DFT results

With DFT-r2SCAN, we obtain for the fluorine-on-oxygen substitutional defect in amorphous indium-gallium-zinc oxide (In:Ga:Zn molar ratio of 1:4:1) (site: O, original bonds: O–Ga 1.80 Å, O–Ga 1.81 Å, O–Ga 2.03 Å) (remark: a learned potential made the glass; not checked against measurements; one site in one model; the ion has left its site, so it's more like an interstitial near a neutral vacancy) a transition level below conduction band (+1/-1) of -0.58 eV.

With DD-PBE0, we obtain for interstitial oxygen in amorphous indium gallium zinc oxide (In:Ga:Zn = 1:1:2) (at a site where it rests at charge 0 as a peroxide ion, with O bonded to Zn at 1.98 Å, In at 2.30 Å, In at 2.33 Å, and O bonded to Zn at 2.05 Å, Zn at 2.30 Å) (remark: a learned potential made the glass; not checked against measurements, and a related check on crystals missed; a single hole may be bound too weakly; one site in one model) a transition level below conduction band (0/-1) of 1.42 eV, a transition level below conduction band (-1/-2) of 2.08 eV, a transition level above valence band (0/-1) of 1.99 eV and a transition level above valence band (-1/-2) of 1.33 eV.

With DD-PBE0, we obtain for an interstitial O2 molecule in amorphous In-Ga-Zn oxide (In:Ga:Zn = 2:1:1) (at a site beside a void where it rests at charge 0 as a triplet O2 molecule, with O bonded to no metal, and O bonded to Zn at 2.49 Å) (remark: a learned potential made the glass; not checked against measurements, and a related check on crystals missed; one site in one model) a transition level below conduction band (0/-2) of 0.79 eV, a transition level below conduction band (0/-1) of 0.99 eV and a transition level below conduction band (-1/-2) of 0.59 eV.

With HISS, we obtain for nitrogen substituting for oxygen in amorphous InGaZnO<sub>4</sub> with a low density of 5.53 g/cm³ (O site, original bond lengths Zn–O 2.07 Å, In–O 2.09 Å, In–O 2.15 Å, Zn–O 2.17 Å) (remark: a learned potential made the glass; not checked against measurements, and a related check on crystals missed; a single hole may be bound too weakly; one site in one model) a transition level below conduction band (+1/0) of 1.85 eV, a transition level below conduction band (0/-1) of 0.73 eV, a transition level above valence band (+1/0) of 1.45 eV and a transition level above valence band (0/-1) of 2.57 eV.

Calculations on a substitutional nitrogen impurity (N_O) in an amorphous oxide of In and Zn in the atomic ratio 1:2 (4-fold O site, pre-defect In–O distances 2.11/2.13/2.26/2.32 Å) with HISS (remark: a learned potential made the glass; not checked against measurements, and a related check on crystals missed; a single hole may be bound too weakly; one site in one model; includes a lasting rearrangement of the glass) yield a transition level below conduction band (+1/0) of 0.37 eV and a transition level above valence band (+1/0) of 2.57 eV.

With DFT-HSE06, we obtain for oxygen interstitial (O_i) in amorphous Ga-Zn oxide with Ga:Zn = 1:2 (site of a peroxide dumbbell at defect charge 0, one O lying 1.89 Å from Ga and 1.98 Å from Zn, its partner 1.96 and 1.98 Å from two Zn atoms) (remark: a learned potential made the glass; not checked against measurements, and a related check on crystals missed; a single hole may be bound too weakly; one site in one model) a transition level below conduction band (0/-1) of 1.18 eV, a transition level below conduction band (-1/-2) of 1.49 eV, a transition level above valence band (0/-1) of 1.73 eV and a transition level above valence band (-1/-2) of 1.43 eV.

With DD-PBE0, we obtain for oxygen interstitial (O_i) in amorphous In-Zn oxide with In:Zn = 1:5 (at a site where it rests at charge 0 as a peroxide ion, with O bonded to In at 2.19 Å, Zn at 2.32 Å, and O bonded to Zn at 1.99 Å, Zn at 2.02 Å, In at 2.34 Å) (remark: a learned potential made the glass; not checked against measurements, and a related check on crystals missed; one site in one model; includes a lasting rearrangement of the glass) a transition level below conduction band (0/-2) of 1.37 eV and a transition level above valence band (0/-2) of 1.39 eV.

Calculations on oxygen vacancy in amorphous In–Ga–Zn–O (In:Ga:Zn = 1:1:4) (156-atom model no. 3) with DFT-HSE06 (remark: a learned potential made the glass; not checked against measurements; the RPA puts such levels lower in energy) yield a transition level below conduction band (+2/0, between each charge's most stable site) of 0.01 eV.

With HSE06 (relaxed in HSE06), we obtain for the chlorine-on-oxygen substitutional defect in amorphous indium-gallium-zinc oxide (In:Ga:Zn molar ratio of 1:3:2) (first coordination shell of the O site before defect formation: Ga 1.79 Å, Zn 1.94 Å, Zn 2.10 Å, In 2.41 Å) (remark: a learned potential made the glass; not checked against measurements; one site in one model; the ion has left its site, so it's more like an interstitial near a neutral vacancy) a transition level below conduction band (+1/-1) of 0.30 eV.

With DFT-r2SCAN, we obtain for interstitial H in amorphous In-Zn oxide (In:Zn = 5:1) (174-atom sample no. 5) (remark: a learned potential made the glass; not checked against measurements; the RPA puts such levels lower in energy) a transition level below conduction band (+1/-1, between each charge's most stable site, counting only the hydride at -1) of -1.39 eV.

Calculations on interstitial oxygen in amorphous indium gallium zinc oxide (In:Ga:Zn = 3:1:1) (at a site where it rests at charge 0 as a peroxide ion, with O bonded to In at 2.16 Å, In at 2.26 Å, In at 2.42 Å, and O bonded to In at 2.23 Å, In at 2.30 Å, In at 2.35 Å) with HSE06 (relaxed in HSE06) (remark: a learned potential made the glass; not checked against measurements, and a related check on crystals missed; one site in one model) yield a transition level below conduction band (0/-1) of 0.02 eV, a transition level below conduction band (-1/-2) of 0.85 eV, a transition level above valence band (0/-2) of 1.92 eV, a transition level above valence band (0/-1) of 2.34 eV and a transition level above valence band (-1/-2) of 1.51 eV.

Calculations on an O vacancy in amorphous In-Zn oxide (In:Zn = 1:1) (mean over samples) with HISS (remark: a learned potential made the glass; not checked against measurements; some of its traps are shallow in r2SCAN, and may ionise in a larger cell) yield a transition level below conduction band (+2/0, between each charge's most stable site) of -0.06 eV.